We ran r²SCAN on monoclinic Ir4Co4RhHf3 (P2/m) and found that its mean distance from the Hf site to its 12 nearest neighbours is 2.745 Å.